DFT results

| formula | system | theory | remark | result |
|---|---|---|---|---|
| gas-phase reaction Zr(iPr)(OMe)3 → Zr(OMe)3 + iPr | - | PBE0-D3(BJ) | not checked against measurements | bond dissociation energy at 298 K (as an enthalpy) 245.7 kJ mol⁻¹; reaction entropy at 298 K and 1 bar 192 J/(mol K) |
| gas-phase reaction HfEt(OMe)3 → HfH(OMe)3 + C2H4 | - | transition-state theory on PBE0-D3(BJ) | not checked against measurements | log10 of the high-pressure-limit unimolecular rate constant k∞ in s⁻¹ at 200 °C -3.9; log10 of the high-pressure-limit unimolecular rate constant k∞ in s⁻¹ at 300 °C -1.0; log10 of the high-pressure-limit unimolecular rate constant k∞ in s⁻¹ at 400 °C 1.2 |
| aqueous [Hf(C2H4NO2)(OH)3(H2O)2] | distorted pentagonal bipyramidal, singlet, ligand bound by 1 O on N and 1 carbonyl O, protonated at amide N; ligand, in any protonation state: acetohydroxamate | ωB97M-V/SMD//B3LYP-D4 with no outer waters | - | HOMO energy -8.944 eV; lowest unoccupied molecular orbital (LUMO) energy (state may be diffuse) 0.669 eV; solvation free energy (continuum model) -186.2 kJ mol⁻¹; net dipole moment 15.56 D |
| a-In–Ga–Zn–O with cation ratio In:Ga:Zn = 3:1:2 | H atom (neighbours Zn at 1.65 Å (which has 3 O), Zn at 1.72 Å (3 O); nearest O at 2.82 and 2.86 Å) at an O vacancy holding one H (charge +1; as H on metal; the missing O was bonded to 1 In, 1 Ga and 2 Zn; nearest metals Zn at 2.0 Å, Zn at 2.0 Å, In at 2.5 Å, Ga at 2.9 Å and Ga at 3.2 Å) | r2SCAN meta-GGA | such values missed their lab check, which had only other elements; a learned potential made the glass | C_Q(²H) 0.046 MHz; electric field gradient asymmetry parameter 0.80 |